Relaxed structures from a DFT study of the etch step (*O)2SiF2 + CH3F(g) → (*O)SiF3 + *OCH3 (CH3F breaking the Si-O back bond; once the site has reacted with 1 HF) on amorphous SiO2 with 4.1 F per nm²

They can include metastable forms, forms that only their symmetry keeps from distorting, and reference structures, such as a clean host or a free molecule. Many lattices were held, and may come from another functional. Learned potentials proposed many of the starting structures, and made any amorphous part.

A slab (1 C, 8 F, 10 H, 54 O and 29 Si atoms), relaxed in r2SCAN+rVV10 with the first 34 atoms held:
102
Lattice="12.0481 0 0 -0.1842 12.0409 0 0 0 25" pbc="T T F"
H 6.495 8.504 6
H 1.397 2.37 6.221
H 5.891 4.253 6.189
H 11.44 11.547 6.236
O 0.269 11.59 6.618
O 0.771 2.226 6.933
O 8.161 3.645 7.092
H 10.634 4.226 7.212
Si 6.606 3.958 7.436
Si 6.571 8.685 7.449
Si 0.771 0.764 7.654
O 7.192 10.182 7.744
H 2.94 4.14 7.884
Si 9.444 3.98 8.027
O 5.941 2.668 8.148
O 7.549 7.546 8.092
O 5.076 8.57 8.086
O 2.237 0.405 8.21
O 6.488 5.182 8.481
O 9.145 0.083 8.704
O 11.695 0.874 8.784
O 9.067 5.368 8.81
O 3.884 10.753 8.875
O 9.703 2.679 8.951
Si 7.654 6.183 8.968
Si 7.948 10.878 9
Si 3.326 0.06 9.346
Si 10.2 1.178 9.301
Si 4.285 9.267 9.312
O 8.806 9.659 9.647
O 2.968 8.441 9.835
O 6.863 11.426 10.101
O 5.329 9.28 10.562
O 2.308 11.819 10.685
Si 2.929 4.267 9.35
O 2.96 5.865 9.496
Si 5.337 2.521 9.639
O 4.481 1.148 9.66
O 4.3 3.7 10
O 1.698 3.576 10.185
O 7.35 6.497 10.521
Si 2.866 7.022 10.59
O 6.582 2.685 10.65
O 10.262 1.03 10.903
Si 9.282 9.547 11.197
O 1.458 6.795 11.361
O 10.838 9.903 11.369
O 4.173 7.032 11.568
Si 1.281 3.24 11.734
Si 7.167 11.566 11.706
O 11.725 3.037 11.824
O 9.01 8.071 11.781
O 9.049 3.135 11.868
Si 4.999 8.403 11.921
Si 7.515 2.592 11.976
Si 7.705 7.135 11.957
Si 10.364 2.178 12.055
O 8.412 10.607 12.051
Si 2.064 0.277 12.152
O 7.712 1.005 12.182
O 2.068 1.903 12.245
O 0.371 11.799 12.331
H 5.141 4.363 12.476
O 6.436 7.982 12.528
O 1.712 4.522 12.663
Si 11.658 10.416 12.661
Si 1.234 6.072 12.798
O 5.984 11.157 12.751
O 4.026 9.236 12.901
O 8.056 5.976 13.008
O 0.642 9.227 13.028
O 6.81 3.346 13.21
H 4.79 2.799 13.265
C 5.423 3.694 13.294
O 2.817 11.608 13.269
O 11.751 6.117 13.355
O 10.373 1.444 13.485
O 2.034 7.049 13.842
O 10.679 10.821 13.888
Si 3.436 10.286 13.985
H 5.271 4.2 14.248
Si 1.29 8.442 14.299
F 9.39 4.24 14.42
Si 6.058 11.27 14.374
Si 10.644 0.261 14.544
Si 8.638 5.618 14.453
O 6.551 0.725 14.864
Si 11.332 6.579 14.871
O 9.729 6.718 14.937
O 2.362 9.482 14.911
F 7.188 10.309 14.922
O 4.64 10.772 14.945
O 0.054 7.966 15.248
F 11.986 0.64 15.29
F 7.467 5.566 15.491
O 9.413 0.178 15.582
H 8.952 11.335 15.847
F 11.802 5.474 15.889
F 7.938 2.643 16.016
Si 6.767 1.626 16.172
F 5.457 2.451 16.428
F 7.024 0.71 17.419
